Formula & System & Functional & Remark & Result \\
\hline
bare Al(111) & C atom (in C2H6Ga; bonded to 3 H and Ga; one of 2 alike) of the adsorbed product of the step GaMe3 → GaMe2* + Me*, coverage 0.91 per nm² & r2SCAN ΔSCF on r2SCAN+rVV10 geometries & not checked against measurements; the product may have lower forms & E$_{B}$(C 1s) + Φ(adsorbate-free surface) − E$_{B}$(C 1s, C bonded to 3 H and Ga in gas-phase GaMe3) -2.07 eV; initial-state part of the C 1s shift (relative to C bonded to 3 H and Ga in gaseous GaMe3, after adding the adsorbate-free surface's work function) 0.36 eV; final-state (screening) part of the C 1s shift (relative to C bonded to 3 H and Ga in gaseous GaMe3, after adding the adsorbate-free surface's work function) -2.43 eV \\
hydroxylated (0001) surface of α-Al$_{2}$O$_{3}$ with a bridging OH density of 15.3 nm⁻² & C atom (in a molecule with no bond to the surface; bonded to O and Ru; one of 3 alike) of intact adsorbed tricarbonyl(1,3-cyclohexadiene)ruthenium, surface coverage 0.73 nm⁻² & PBEsol ΔSCF on r2SCAN+rVV10 geometries & not checked against measurements; less sure, as electrons probably drifted into a level that the hole pulls down & core-level C 1s binding-energy shift (relative to C bonded to O and Ru in gaseous Ru(chd)(CO)3) -0.94 eV \\
nitrided SiO$_{2}$ on the 4H-SiC{0001} faces & C atom (bonded to 4 Si at 1.78 to 1.87 Å; 2.7 Å from the defect's centre; 1.6 Å into the 4H-SiC from the interface at the Si face (0001) of 4H-SiC) at interstitial H (charge +1; 1.1 Å into the amorphous SiO2 from the interface at the Si face (0001) of 4H-SiC) in a stack & r2SCAN ΔSCF on HSE06 geometries & atoms' shifts narrowly missed their lab check; one small model of the interface & ΔE$_{B}$(C 1s) relative to the same atom in the defect-free system 1.58 eV \\
clean (0001) surface of ruthenium & C atom (bonded to 3 H and N; one of 4 alike) of intact adsorbed Zr(NEtMe)4, surface coverage 0.63 nm⁻² & r2SCAN ΔSCF on r2SCAN+rVV10 geometries & not checked against measurements & core-level C 1s binding-energy shift (relative to C bonded to 3 H and N in gaseous Zr(NEtMe)4, a mean over 4 such atoms, after adding the adsorbate-free surface's work function) -0.35 eV; initial-state part of the C 1s shift (relative to C bonded to 3 H and N in gaseous Zr(NEtMe)4, a mean over 4 such atoms, after adding the adsorbate-free surface's work function) 2.04 eV; final-state (screening) part of the C 1s shift (relative to C bonded to 3 H and N in gaseous Zr(NEtMe)4, a mean over 4 such atoms, after adding the adsorbate-free surface's work function) -2.39 eV \\
hydroxylated monoclinic ZrO2(-111), with 4.5 bridging OH per nm² & C atom (in C5H5Zr; bonded to H, 2 C and Zr; one of 5 alike) of the adsorbed product of the step O-H* + (O)2Zr(C5H5)(NMe2)* → (O)3Zr(C5H5)* + HNMe2 (earlier: ZrCp(NMe2)3 binds at O-H and loses NMe2 as HNMe2, then the grafted group loses NMe2 as HNMe2 to another O-H), coverage 0.75 per nm² & HSE06 ΔSCF on r2SCAN+rVV10 geometries & not checked against measurements; the product may have lower forms & C 1s BE shift referenced to C bonded to H, 2 C and Zr in gas-phase ZrCp(NMe2)3 -0.26 eV \\
bare wurtzite ZnO(10-10) & C atom (in C5H7O2; bonded to O and 2 C; one of 2 alike) of reacted acetylacetone (enol) (split into C5H7O2 (on Zn) and H (on O)), coverage 0.75 per nm² & HSE06 ΔSCF on r2SCAN+rVV10 geometries & not checked against measurements; other products may be lower; less sure, as electrons probably drifted into a level that the hole pulls down & ΔBE of C 1s with respect to C bonded to O and 2 C in isolated acetylacetone (C-O 1.25 Å, C-C 1.43 to 1.50 Å) -0.75 eV \\
Pt(111), with a quarter layer of O in fcc hollows (2×2) & C atom (in C3H9Si; bonded to 3 H and Si; one of 3 alike) of reacted SiMe3Cl (split into C3H9Si (on O) and Cl (on Pt)), coverage 0.94 per nm² & RPBE ΔSCF on r2SCAN+rVV10 geometries & not checked against measurements; other products may be lower & work-function-corrected C 1s BE shift (adsorbate-free surface Φ added) relative to C bonded to 3 H and Si in gas-phase TMSCl -1.20 eV \\
AlN(0001) surface with three F atoms per four surface Al atoms & C atom (bonded to H and 2 C; C-C 1.41 Å; one of 4 alike) of intact adsorbed aniline, surface coverage 1.00 nm⁻² & PBEsol ΔSCF on r2SCAN+rVV10 geometries & not checked against measurements; the slab has an unscreened polarization field; a bond of the surface opens & C 1s BE shift vs. C bound to H and 2 C in aniline vapor, averaged over 4 such atoms 1.19 eV \\
bare W(110) & C atom (bonded to H, 2 C and Ru; one of 4 alike) of intact adsorbed (2,4-dimethylpentadienyl)(ethylcyclopentadienyl)ruthenium, coverage 0.88 per nm² & RPBE ΔSCF on r2SCAN+rVV10 geometries & not checked against measurements; partly dissociated, with a bond stretched by over 18%; a charge-transfer final state, so the main line may lie higher & core-level C 1s binding-energy shift (relative to C bonded to H, 2 C and Ru in gaseous Ru(EtCp)(dmpd), a mean over 4 such atoms, after adding the adsorbate-free surface's work function) -0.65 eV \\
dimerized Si(100) (2×1) fully covered by NH$_{2}$/H pairs, one per dimer, with the NH$_{2}$ groups in line along one side of the row & C atom (in C5H2F6O2; bonded to H and 2 C) of reacted hexafluoroacetylacetone (enol) (inserted into a surface Si-Si bond), surface coverage 0.85 nm⁻² & PBEsol ΔSCF on r2SCAN+rVV10 geometries & not checked against measurements; other products may be lower & C 1s core-level shift (CLS) referenced to C bonded to H and 2 C atoms in gas-phase hexafluoroacetylacetone (Hhfac) -2.68 eV \\
am-HfO$_{2}$ with a surface OH concentration of 6.7 per nm² & C atom (in CH3Cl2Si; bonded to 3 H and Si) of reacted SiMeCl3 (split into CH3Cl2Si (on O) and Cl (on Hf)), surface coverage 0.84 nm⁻² & r2SCAN ΔSCF on r2SCAN+rVV10 geometries & not checked against measurements; one small patch, and a learned potential made the glass; other products may be lower & core-level C 1s binding-energy shift (relative to C bonded to 3 H and Si in gaseous SiMeCl3) -1.87 eV; initial-state part of the C 1s shift (relative to C bonded to 3 H and Si in gaseous SiMeCl3) -0.72 eV; final-state (screening) part of the C 1s shift (relative to C bonded to 3 H and Si in gaseous SiMeCl3) -1.15 eV \\
(111) surface of iridium with 25% of its fcc hollows occupied by oxygen in a 2×2 superstructure & C atom (bonded to 3 H and C; one of 3 alike) of intact adsorbed tBuOH, surface coverage 0.98 nm⁻² & RPBE ΔSCF on r2SCAN+rVV10 geometries & not checked against measurements; the hole is probably overscreened in this small cell & core-level C 1s binding-energy shift (relative to C bonded to 3 H and C in gaseous tBuOH, after adding the adsorbate-free surface's work function) -0.42 eV \\
clean (111) surface of copper & C atom (bonded to 3 H and N; one of 4 alike) of intact adsorbed Mo(NtBu)2(NMe2)2, surface coverage 0.67 nm⁻² & r2SCAN ΔSCF on r2SCAN+rVV10 geometries & not checked against measurements & core-level C 1s binding-energy shift (relative to C bonded to 3 H and N in gaseous Mo(NtBu)2(NMe2)2, after adding the adsorbate-free surface's work function) -0.40 eV; initial-state part of the C 1s shift (relative to C bonded to 3 H and N in gaseous Mo(NtBu)2(NMe2)2, after adding the adsorbate-free surface's work function) 1.72 eV; final-state (screening) part of the C 1s shift (relative to C bonded to 3 H and N in gaseous Mo(NtBu)2(NMe2)2, after adding the adsorbate-free surface's work function) -2.12 eV \\
4H-silicon carbide & H$_\text{i}$-Sc$_\text{Si}$, 4H polytype, charge 0, on the Si site with 4 C at 1.88 to 1.89 Å, atom: C with 3 Si at 1.83 to 1.84 Å and 1 Sc at 2.11 Å, 2.1 Å from the defect & PBEsol ΔSCF on r2SCAN geometries & such values missed their lab check & C 1s XPS chemical shift vs. the equivalent site in the defect-free crystal -0.87 eV; C 1s core-level binding energy shift relative to the average over C sites in the perfect crystal -0.89 eV \\
clean (110) surface of molybdenum & C atom (bonded to 2 H, and to 3 Mo of the surface) of intact adsorbed CH2, surface coverage 0.89 nm⁻² & r2SCAN ΔSCF on r2SCAN+rVV10 geometries & not checked against measurements & work-function-corrected C 1s binding energy shift vs. C with 4 bonded H neighbours in CH$_{4}$ vapour (Φ of the adsorbate-free surface added) -2.86 eV; C 1s binding-energy shift excluding final-state relaxation, with the pre-adsorption surface work function added (reference: C bonded to 4 H in gas-phase CH$_{4}$) 1.89 eV; final-state (FS) term of the C 1s CLS (ref. C bound to 4 H in CH$_{4}$ gas, adsorbate-free surface WF added) -4.75 eV \\
bare (010) face of beta-Ga$_{2}$O$_{3}$ & C atom (in C4H10Al; bonded to 2 H, C and Al, and to Ga of the surface) of reacted AlEt3 (split into C4H10Al (on Ga and O) and C2H5 (on Ga)), surface coverage 0.73 nm⁻² & PBEsol ΔSCF on r2SCAN+rVV10 geometries & not checked against measurements; the surface is metastable, as it has a lower form; other products may be lower & C 1s CLS (ref. C bonded to 2 H, C and Al in AlEt3 gas) 1.19 eV \\